Computed values

[DD-PBE0 on HSE06 geometries] tetragonal rutile SnO2, substitutional Ga impurity at the Sn site paired with a substitutional Ga impurity at the Sn site (Ga_Sn–Ga_Sn), charge -1, spin 1/2, about Cs symmetry, nucleus: Sn with 6 O at 2.05 to 2.10 Å, 3.64 Å from the atom with the most spin (remark: the isotropic part lacks core polarization): isotropic ¹¹⁹Sn hyperfine coupling a = 9.78 MHz, axial ¹¹⁹Sn hyperfine coupling b (A∥ = a + 2b) = -0.50 MHz